According to rev-vdW-DF2//r²SCAN+rVV10, the reaction Ru(dmbd)(CO)3 → Ru(dmbd)(CO)2* + CO (Ru(dmbd)(CO)3 = tricarbonyl(2,3-dimethylbutadiene)ruthenium) on fluorine-functionalized amorphous HfO2 at a coverage of 6.7 F/nm² (1.19 nm² periodic slab model) (remark: r2SCAN+rVV10 missed its lab check on barriers; one patch of a glass that a learned potential made; the slab has a lower form) has a transition-state energy relative to the adsorbed state of 1.32 eV and an apparent barrier (transition state vs. separated reactants) of 0.41 eV. According to optB88-vdW//r²SCAN+rVV10, the reaction Ru(EtCp)2 → Ru(EtCp)* + EtCp* (Ru(EtCp)2 = bis(ethylcyclopentadienyl)ruthenium) at a full inhibitor layer of (dimethylamino)trimethylsilane (bound by SiMe3(NMe2) → SiC5H14N* + ½ H2; 1.9 per nm²), less one molecule per cell, on clean Ir(111) (1.59 nm² periodic slab model) (remark: not checked against measurements) has a reaction energy to the adsorbed products, relative to the separated reactants of -1.61 eV. According to r²SCAN+rVV10, the reaction MoO2Cl2 → MoO2Cl* + Cl* on clean Cu(110) (1.08 nm² periodic slab model) (remark: not checked against measurements; a structure isn't fully relaxed) has a reaction energy to the adsorbed products relative to the separated reactants (annealed surface) of -3.12 eV. At the rev-vdW-DF2//r²SCAN+rVV10 level, the reaction NiCp2 → Ni(C5H5)* + C5H5* (NiCp2 = bis(cyclopentadienyl)nickel) at a full inhibitor layer of (dimethylamino)trimethylsilane (bound by SiMe3(NMe2) → SiC5H14N* + ½ H2; 1.9 per nm²) on clean Ru(0001) (1.57 nm² periodic slab model) (remark: not checked against measurements; the inhibitors move aside, over an unknown barrier) shows a reaction energy to the adsorbed products, relative to the separated reactants of -2.24 eV. At the transition-state theory on optB88-vdW//r²SCAN+rVV10 level, the reaction Mo(C6H6)2 → C12H11Mo* + H* (by C-H scission) at a full inhibitor layer of aniline (bound by aniline → C6H6N* + ½ H2; 2.7 per nm²), less one molecule per cell, on clean W(110) (A = 1.48 nm², P = 10 Pa) (remark: not checked against measurements; a spectator ligand has slipped on or left its metal; an unconfirmed saddle; other bonds change too; with estimated vibrations) shows a log10 of the reverse rate constant in s⁻¹ at 250 °C of 3.7. At the r²SCAN+rVV10 level, the reaction Mo(PhEt)2 → C16H19Mo* + H* (by C-H scission; Mo(PhEt)2 = bis(ethylbenzene)molybdenum) on amorphous WO3 with 4.1 × 10¹⁴ OH/cm² (model of W native oxide) (1.46 nm² periodic slab model) (remark: one patch of a glass that a learned potential made) shows a lower bound on the imaginary frequency of the transition state of 355 cm^-1. At the transition-state theory on optB88-vdW//r²SCAN+rVV10 level, the reaction [C6H6N]* + MoCl5 → Cl* + [C6H6N]MoCl4 at a full inhibitor layer of aniline (bound by aniline → C6H6N* + H*; 3.6 per nm²), less one molecule per cell, on pristine Si–Co–Si trilayer-terminated CoSi2(111) (A = 1.10 nm², P = 10 Pa) (remark: not checked against measurements; from a constrained structure, not a true saddle; with estimated vibrations) shows a k_B T² d ln k/dT for the reaction from the adsorbed state at 400 °C of 0.27 eV, a log10[k(400 °C)/s⁻¹] for the adsorbed precursor state reacting of 11.2 and a log10 of the reactive uptake coefficient at 400 °C of 0.0. At the rev-vdW-DF2//r²SCAN+rVV10 level, the reaction Ru(chd)(CO)2* + H2 → RuH(chd)(CO)2* + H* (with that H on an atom that held the fragment) on amorphous MoO3 with 4.1 OH per nm² (a model of molybdenum's native oxide), carrying the product of Ru(chd)(CO)3 → Ru(chd)(CO)2* + CO (1.46 nm² periodic slab model) (remark: not checked against measurements; one patch of a glass that a learned potential made; the precursor's own reaction is doubtful) shows a reaction energy to the adsorbed products, relative to the separated reactants of -0.38 eV. According to RPBE//r²SCAN+rVV10, the reaction Co(CO)3(NO) → Co(CO)2(NO)* + CO* on clean Co(0001) (0.84 nm² periodic slab model) (remark: r2SCAN+rVV10 missed its lab check on barriers) has a transition-state energy relative to the adsorbed state of 0.05 eV and an apparent barrier (transition state vs. separated reactants) of -0.56 eV. At the rev-vdW-DF2//r²SCAN+rVV10 level, bis(ethylcyclopentadienyl)ruthenium adsorbed on a full inhibitor layer of acetic acid (bound by AcOH + OH* → C2H3O2* + H2O; 3.8 per nm²), less one molecule per cell, on disordered RuO2 layer on Ru(0001), with 3.8 OH per nm² (a model of ruthenium's native oxide) (1.57 nm² periodic slab model) (remark: not checked against measurements; a better pose may have been missed; its electronic state is in doubt; one patch of a glass that a learned potential made; the reference layer relaxed to a lower form) shows an energy of molecular adsorption, with negative values meaning bound of -0.77 eV. According to transition-state theory on optB88-vdW//r²SCAN+rVV10, the reaction MoCl5 → MoCl4* + Cl* at a full inhibitor layer of 3-hexyne (bound by hexyne + H* → C6H11*; 2.8 per nm²), less one molecule per cell, on OH-terminated wz-CoO(0001), 5.7 bridge-bonded OH per nm², a model for cobalt's native oxide (A = 1.40 nm², P = 10 Pa) (remark: not checked against measurements; a surface atom is drawn up, over an unknown barrier; this method nearly closes the oxide's gap; with estimated vibrations) has a log10 of the reverse rate constant in s⁻¹ at 400 °C of 9.5. At the transition-state theory on optB88-vdW//r²SCAN+rVV10 (no better than guessing on published processes) level, the initial uptake of Mo(CO)6 with no inhibitor on bare Mo(110) versus α-cristobalite SiO2(101) with 4.9 NH2 per nm² (precursor pressure of 10 Pa) (remark: r2SCAN+rVV10 missed its lab check on sticking probabilities; first steps on ideal surfaces, not a film's selectivity; the slab has a lower form; this approach missed its lab check on selectivity; uptake on Mo(110) may be too high) shows a log10 of the uptake rate on Mo(110) over that on aminated cristobalite (150 °C) of 10.2, a log10 of the uptake rate on Mo(110) over that on aminated cristobalite (250 °C) of 9.0 and a log10 of the uptake rate on Mo(110) over that on aminated cristobalite (350 °C) of 8.2. At the transition-state theory on r²SCAN+rVV10 level, the reaction N-H* + Hf(NEtMe)4 → N-Hf(NEtMe)3* + HNEtMe (Hf(NEtMe)4 = tetrakis(ethylmethylamido)hafnium) on a-Si3N4 with 4.3 F/nm² and 4.3 NH/nm² (A = 1.16 nm², P = 10 Pa) (remark: this method missed its lab check on sticking probabilities; crowded by its periodic images; its edge-sharing tetrahedra may be unusually reactive; one patch of a glass that a learned potential made; the slab has a lower form; with estimated vibrations) shows a k_B T² d ln k/dT for the reaction from the adsorbed state at 250 °C of 0.54 eV, a log10 of the pre-exponential factor for the reaction from the adsorbed state in s⁻¹ at 250 °C of 13.5, a log10[k(250 °C)/s⁻¹] for the adsorbed precursor state reacting of 8.3, a log10 of the reverse rate constant in s⁻¹ at 250 °C of 4.0 and a log10 of the reactive uptake coefficient at 250 °C of -2.2. At the transition-state theory on optB88-vdW//r²SCAN+rVV10 level, the reaction O-H* + TiI4 → O-TiI3* + HI at a full inhibitor layer of (dimethylamino)trimethylsilane (bound by SiMe3(NMe2) + H* → SiC3H9* + C2H7N; 0.7 per nm²) on methylated amorphous SiO2 as a model for SiOCH, with 2.8 Si–CH3 nm⁻² and 1.4 OH nm⁻² (A = 1.45 nm², P = 10 Pa) (remark: not checked against measurements; one patch of a glass that a learned potential made; the slab may have a lower form; with estimated vibrations) shows a log10 of the net rate per site in s⁻¹ at 250 °C, ignoring competing reactions of -2.5, a log10 of the net rate per site in s⁻¹ at 400 °C, ignoring competing reactions of -2.0 and a log10 of the net rate per site in s⁻¹ at 550 °C, ignoring competing reactions of -1.7. At the r²SCAN+rVV10 level, the reaction [C6H6N]* + ZrCl4 → Cl* + [C6H6N]ZrCl3 at a full inhibitor layer of aniline (bound by aniline → C6H6N* + ½ H2; 4.5 per nm²) on clean (100) surface of TiN (1.78 nm² periodic slab model) (remark: not checked against measurements; from a constrained structure, not a true saddle; the constraint may raise the top) shows an apparent barrier (transition state vs. separated reactants) of 0.94 eV and a transition-state energy relative to the adsorbed state of 1.35 eV. At the r²SCAN+rVV10 level, the reaction C4H9S* + H* → BuSH at a full inhibitor layer of butanethiol (bound by BuSH + OH* → C4H9S* + H2O; 5.8 per nm²) on hexagonal-phase La2O3(0001) hydroxylated to 10.0 OH groups/nm² (1.20 nm² periodic slab model) (remark: this method missed its lab check on layers' densities and losses; the slab has a lower form; the surface has many forms, and lower ones may exist) shows a ΔE‡ of 0.80 eV, a ΔE_rxn to the adsorbed products of 0.70 eV, a ΔE_rxn to the separated products of 1.58 eV and an energy of desorption of the volatile product of 0.88 eV. According to transition-state theory on rev-vdW-DF2//r²SCAN+rVV10, the reaction [C2H3O2]* + MoO2Cl2 → Cl* + [C2H3O2]MoO2Cl* at a full inhibitor layer of acetic acid (bound by AcOH → C2H3O2* + ½ H2; 7.2 per nm²) on clean Pt(111) (A = 1.67 nm², P = 10 Pa) (remark: not checked against measurements; with estimated vibrations) has a log10[k(400 °C)/s⁻¹] for the adsorbed precursor state reacting of -0.6. According to transition-state theory on optB88-vdW//r²SCAN+rVV10, the reaction [C2H5O]* + Ru(tmm)(CO)3 → [C2H5O]Ru(tmm)(CO)2* + CO (Ru(tmm)(CO)3 = tricarbonyl(trimethylenemethane)ruthenium) at a full inhibitor layer of ethanol (bound by EtOH + OH* → C2H5O* + H2O; 4.5 per nm²) on hydroxylated monoclinic ZrO2(-111), with 4.5 bridging OH per nm² (1.33 nm² cell, gas at 10 Pa) (remark: not checked against measurements; an unconfirmed saddle; with estimated vibrations) has a log10 of the net rate per site in s⁻¹ at 150 °C, ignoring competing reactions of -20.1, a log10 of the net rate per site in s⁻¹ at 250 °C, ignoring competing reactions of -16.4 and a log10 of the net rate per site in s⁻¹ at 350 °C, ignoring competing reactions of -13.9. At the r²SCAN+rVV10 level, tetrakis(ethylmethylamido)hafnium adsorbed on hydroxylated (0001) face of hexagonal wurtzite ZnO with OH in bridging positions at 5.6 groups per nm² (1.08 nm² periodic slab model) (remark: includes a rearrangement of the surface; the polar slab has an unscreened field) shows a Δμ per cell on adsorption (positive for positive end outward) of -0.77 e Å, a shift in the adsorption energy due to zero-point vibrations of 0.17 eV and an adsorption entropy from harmonic vibrational frequencies at 250 °C and 1 bar of -326 J/(mol K). At the r²SCAN+rVV10 level, Mo(CO)6 adsorbed on a full inhibitor layer of octylphosphonic acid (bound by OctPO3H2 → PC8H18O3* + ½ H2; 5.9 per nm²) on bare Mo(110) (1.54 nm² cell) shows a minimum interatomic distance between O of the adsorbed molecule and H of the inhibitor layer of 2.60 Å, a h(Mo) of the precursor above the uppermost heavy atom of the unperturbed layer of 3.9 Å and a net charge of the adsorbed molecule by Bader charge analysis of -0.07 e. At the transition-state theory on HSE06-D3(BJ)//r²SCAN+rVV10 level, HfCl4 adsorbed on a full inhibitor layer of bis(dimethylamino)dimethylsilane (bound by SiMe2(NMe2)2 + H* → SiC4H12N* + C2H7N; 1.8 per nm²) on amorphous Al2O3 with 7.2 OH/nm² (A = 1.11 nm², P = 10 Pa) (remark: not checked against measurements; one patch of a glass that a learned potential made; the slab has a lower form; with estimated vibrations) shows a log10(equilibrium coverage) of the molecularly adsorbed species at 250 °C, as a fraction of sites and with reactions neglected of 0.0. According to transition-state theory on r²SCAN+rVV10, the reaction Ru(EtCp)* + H2 → RuH* + EtCpH on a-Ta2O5 at 4.7 OH nm⁻² with surface-bound O-Ru(EtCp)* from the Ru(EtCp)(dmpd) + O-H* ligand-exchange step with Hdmpd elimination (A = 1.27 nm², P = 10 Pa) (remark: not checked against measurements; a bond of the adsorbed molecule is much longer than in the gas; from a constrained structure, not a true saddle; one patch of a glass that a learned potential made; the precursor's own reaction is doubtful; the slab has a lower form; with estimated vibrations) has a log10 of the pre-exponential factor for the reaction from the adsorbed state in s⁻¹ at 250 °C of 13.0 and a log10[k(250 °C)/s⁻¹] for the adsorbed precursor state reacting of 5.0. According to transition-state theory on optB88-vdW//r²SCAN+rVV10 (no better than guessing on published processes), the initial uptake of tetrakis(tert-butoxo)hafnium with no inhibitor on uncovered Cu(111) versus amorphous Al2O3 with a surface density of 7.2 F per nm² (precursor pressure of 10 Pa) (remark: r2SCAN+rVV10 missed its lab check on sticking probabilities; first steps on ideal surfaces, not a film's selectivity; one patch of a glass that a learned potential made; the limits are for a further step that takes 1 s or no time; the slab has a lower form; this approach missed its lab check on selectivity; uptake on fluorinated Al2O3 may be too high) has a lower-bound estimate of lg[R(Cu(111))/R(fluorinated Al2O3)], T = 250 °C of -4.0, a lower-bound estimate of lg[R(Cu(111))/R(fluorinated Al2O3)], T = 350 °C of -6.5, an upper limit of the uptake-rate contrast in decades, Cu(111) over fluorinated Al2O3, at 250 °C of -1.0 and an upper limit of the uptake-rate contrast in decades, Cu(111) over fluorinated Al2O3, at 350 °C of -2.1. According to RPBE//r²SCAN+rVV10, MoO2Cl2 adsorbed on bare Rh(111) (0.99 nm² cell) (remark: not checked against measurements; its electronic state is in doubt; r2SCAN+rVV10's magnetism here may be an artefact) has an energy of molecular adsorption, with negative values meaning bound of -0.28 eV.